Calculated properties

- removal of one bromine atom from an isolated MnOBr2 molecule to leave MnOBr: CCSD(T)//ωB97X-D3(BJ) (remark: not checked against measurements; some of this molecule's thresholds have a large triples correction; spin-contaminated) bond dissociation energy at 0 K 2.35 eV
- gas-phase dissociation SiEtF → SiEt + F: CCSD(T)//ωB97X-D3(BJ) (remark: not checked against measurements) bond dissociation energy at 0 K 6.30 eV
- the gas-phase dissociation CHBrI2 → CHI2 + Br: B2GP-PLYP-D3(BJ)//ωB97X-D3(BJ) (remark: not checked against measurements) bond dissociation energy at 0 K 2.48 eV
- gas-phase dissociation Zn(NEtMe)2 → Zn(NEtMe) + NEtMe: r2SCAN-D4//ωB97X-D3(BJ) (remark: not checked against measurements) bond dissociation energy at 0 K 2.84 eV
- the gas-phase dissociation Hf(NCO)2 → Hf(NCO) + NCO: PBE0-D3(BJ)//ωB97X-D3(BJ) (remark: not checked against measurements) bond dissociation energy at 0 K 5.37 eV
- Cu(C2H4) → Cu + C2H4 (gas phase): B2GP-PLYP-D3(BJ)//ωB97X-D3(BJ) (remark: not checked against measurements) bond dissociation energy at 0 K 0.22 eV
- the gas-phase dissociation Si(O)MeF → Si(O)Me + F: ωB97M-V//ωB97X-D3(BJ) (remark: not checked against measurements) bond dissociation energy at 0 K 6.43 eV
- cleavage of the SnF4–AsH3 bond in gas-phase SnF4(AsH3): B2GP-PLYP-D3(BJ)//ωB97X-D3(BJ) (remark: not checked against measurements) bond dissociation energy at 0 K 0.51 eV
- removal of one sulfur atom from an isolated CS2 molecule to leave CS: r2SCAN-D4//ωB97X-D3(BJ) (remark: not checked against measurements) bond dissociation energy at 0 K 5.08 eV
- the gas-phase dissociation SnOI2 → SnOI + I: r2SCAN-D4//ωB97X-D3(BJ) (remark: not checked against measurements) bond dissociation energy at 0 K 1.83 eV
- removal of one chlorine atom from an isolated SnH2Cl2 molecule to leave SnH2Cl: ωB97M-V//ωB97X-D3(BJ) (remark: not checked against measurements) bond dissociation energy at 0 K 3.89 eV
- the gas-phase dissociation SnMe2Br2 → SnMe2Br + Br: B2GP-PLYP-D3(BJ)//ωB97X-D3(BJ) (remark: not checked against measurements) bond dissociation energy at 0 K 3.47 eV
- the gas-phase dissociation AgF2 → AgF + F: CCSD(T)//ωB97X-D3(BJ) (remark: not checked against measurements) bond dissociation energy at 0 K 1.92 eV
- the gas-phase dissociation GaH3(py) → GaH2(py) + H, py: pyridine: B2GP-PLYP-D3(BJ)//ωB97X-D3(BJ) (remark: not checked against measurements) bond dissociation energy at 0 K 3.46 eV
- the gas-phase dissociation BMe(NMe3) → BMe + NMe3: CCSD(T)//ωB97X-D3(BJ) (remark: not checked against measurements) bond dissociation energy at 0 K 0.56 eV
- gas-phase dissociation Mo(PhEt)(CO)3 → Mo(PhEt)(CO)2 + CO, PhEt: ethylbenzene: r2SCAN-D4//ωB97X-D3(BJ) (remark: not checked against measurements) bond dissociation energy at 0 K 2.49 eV